Simulation summary

AlGa2PAs2 [I-4m2] | hybrid DFT (HSE06) | calculated electronic band gap 2.13 eV
RbSnH (rubidium tin hydride) [P21/m] | PBEsol+SOC | enthalpy of formation -0.22 eV atom⁻¹
BeZn2Se2Te [P3m1] | DFT (r2SCAN) | enthalpy of formation -0.73 eV atom⁻¹
LiCuGa2Se2S2 [C2] | DD-RSH-CAM | calculated electronic band gap 3.15 eV
Cd3BeSeTe3 [R3m] | hybrid DFT (HSE06) | enthalpy of formation -0.57 eV atom⁻¹
Sb4Se3 [Pnma], P = 2 GPa | r2SCAN+D3(BJ) (remark: without LO-TO splitting) | highest Γ-point phonon frequency 220 cm-1
NbSi5C6 [P3m1] | DFT (PBEsol) | enthalpy of formation -0.12 eV atom⁻¹
Rb2NaLiS2 (rubidium sodium lithium sulfide) [P-4m2], at the lattice parameters of K2NaLiS2 | DFT (PBEsol) (remark: without LO-TO splitting) | highest Γ-point phonon frequency 329 cm-1
Heusler NbRu2Ga [Fm-3m] | WC | calculated electronic band gap 0.00 eV
Ge5Si [I-4m2], -0.8% biaxial strain parallel to (001) | B3PW91 (remark: doubtful: the k-mesh, or the interpolation on it, may be too coarse) | calculated electronic band gap 1.39 eV
AuCuZnAl [P4mm] | DFT (PBEsol) | density of states N(E) averaged over approximately EF ± 0.2 eV 0.247 states/eV per atom | Fermi velocity averaged over the Fermi surface 9.817 10⁵ m/s | shear modulus (VRH average) 32.39 GPa | Young's modulus E in the Hill approximation 89.92 GPa | elastic constant C11 137.3 GPa | elastic constant C12 125.5 GPa
Mg2C3 [Pnnm], -1.2% biaxial strain in the (001) plane | r2SCAN+rVV10 | strain energy per atom 2.446 meV per atom | average in-plane stress (σxx + σyy)/2 (tensile > 0) -2.545 GPa